Calculated properties

- ordered Ba₀.₇₅Sr₀.₂₅ in I4/mmm: HSE density of states within about 0.2 eV of the Fermi level 1.132 states/eV per atom, mean Fermi velocity 2.370 10⁵ m/s
- AlLaZn in Imm2, -1% biaxial strain in the (001) plane: r²SCAN+SOC density of states within about 0.2 eV of the Fermi level 0.474 states/eV per atom, energy relative to the unstrained cell 1.753 meV/atom, mean in-plane stress, positive in tension -1.224 GPa
- AgCl₆KP in C2: GGA-PBEsol density of states within about 0.2 eV of the Fermi level 0.326 states/eV per atom
- Sr3Ga2SnGe in Imm2: r²SCAN+SOC density of states within about 0.2 eV of the Fermi level 0.269 states/eV per atom
- HfSeTe in P3m1, +3% biaxial strain in the (0001) plane, other dimensions held: LDA density of states within about 0.2 eV of the Fermi level 0.199 states/eV per atom, mean Fermi velocity 3.484 10⁵ m/s, energy relative to the unstrained cell 12.94 meV/atom, mean in-plane stress, positive in tension 3.015 GPa
- AlLu in Pm3̄m, -1.6% uniaxial strain along [001]: r²SCAN density of states within about 0.2 eV of the Fermi level 0.366 states/eV per atom, mean Fermi velocity 6.903 10⁵ m/s, energy relative to the unstrained cell 0.802 meV/atom, uniaxial stress, positive in tension -0.700 GPa
- CLa₄S₂Se in P2/m: HISS density of states within about 0.2 eV of the Fermi level 0.263 states/eV per atom
- ordered In₀.₅Ga₀.₅Te in P4/mmm, at 1.5 GPa: r²SCAN (remark: doubtful) density of states within about 0.2 eV of the Fermi level 0.426 states/eV per atom, mean Fermi velocity 8.155 10⁵ m/s
- Al₃GaN₃Sb in P3m1: HISS+SOC density of states within about 0.2 eV of the Fermi level 0.086 states/eV per atom
- CaIn₂Si₂ in P3̄m1: HSE density of states within about 0.2 eV of the Fermi level 0.075 states/eV per atom
- Pt₂ZnZr in Fm3̄m: SOGGA density of states within about 0.2 eV of the Fermi level 0.499 states/eV per atom, mean Fermi velocity 6.627 10⁵ m/s, Drude plasma energy (mean over directions) 5.912 eV, resistivity times mean free path, ρλ (mean over directions) 9.517 10⁻¹⁶ Ω m²
- HfRePtSe6 in P3m1, on the lattice of HfZrPtSe6: GGA-PBEsol density of states within about 0.2 eV of the Fermi level 0.361 states/eV per atom, spin polarisation near the Fermi level 53.55 %, largest spin moment on one atom 1.028 μB
- Co₃Ni₂ in R3̄m: TM density of states within about 0.2 eV of the Fermi level 0.945 states/eV per atom, spin polarisation near the Fermi level -68.64 %, largest spin moment on one atom 1.736 μB
- AgAlHg₂O₄ in I4̄2m: r²SCAN density of states within about 0.2 eV of the Fermi level 0.256 states/eV per atom
- GePdPt in F4̄3m: GGA-PBEsol density of states within about 0.2 eV of the Fermi level 0.497 states/eV per atom, mean Fermi velocity 5.926 10⁵ m/s
- CNbSi in P4/nmm: WC density of states within about 0.2 eV of the Fermi level 0.464 states/eV per atom
- FeHf₄ in I4/m, at 6 GPa: LDA (VWN) density of states within about 0.2 eV of the Fermi level 1.149 states/eV per atom, largest spin moment on one atom 0.000 μB
- CuInPbTe3Se in P1, on the lattice of CuInSnTe3Se: GGA-PBEsol density of states within about 0.2 eV of the Fermi level 0.287 states/eV per atom
- B3N2As in P3m1: GGA-PBEsol density of states within about 0.2 eV of the Fermi level 0.104 states/eV per atom, Drude plasma energy (mean over directions) 4.540 eV, Drude plasma energy (in the basal plane) 4.902 eV, Drude plasma energy (along c) 3.711 eV, resistivity times mean free path, ρλ (mean over directions) 19.34 10⁻¹⁶ Ω m², resistivity times mean free path, ρλ (in the basal plane) 17.15 10⁻¹⁶ Ω m²
- AuGaZr₂ in Cmmm: r²SCAN+rVV10 density of states within about 0.2 eV of the Fermi level 0.720 states/eV per atom, mean Fermi velocity 4.632 10⁵ m/s
- Cu₃IrTi₄ in P4mm: LAK density of states within about 0.2 eV of the Fermi level 0.660 states/eV per atom
- AuIn₂Ni₃ in P6/mmm: GGA-PBEsol density of states within about 0.2 eV of the Fermi level 0.805 states/eV per atom, shear modulus (Hill average) 46.23 GPa, Young's modulus (Hill average) 123.8 GPa, elastic constant C11 204.2 GPa, elastic constant C12 124.9 GPa, elastic constant C13 69.31 GPa
- dhcp Pd, +0.8% uniaxial strain along [11-20]: LAK density of states within about 0.2 eV of the Fermi level 2.299 states/eV per atom, mean Fermi velocity 2.136 10⁵ m/s, energy relative to the unstrained cell 0.219 meV/atom, uniaxial stress, positive in tension 0.316 GPa
- Al₃Ba₂Si in P6̄m2, on the lattice of Ba2Ga3Si: GGA-PBEsol density of states within about 0.2 eV of the Fermi level 0.796 states/eV per atom, Drude plasma energy (mean over directions) 3.238 eV, Drude plasma energy (in the basal plane) 3.796 eV, Drude plasma energy (along c) 1.623 eV, resistivity times mean free path, ρλ (mean over directions) 20.27 10⁻¹⁶ Ω m², resistivity times mean free path, ρλ (in the basal plane) 14.79 10⁻¹⁶ Ω m²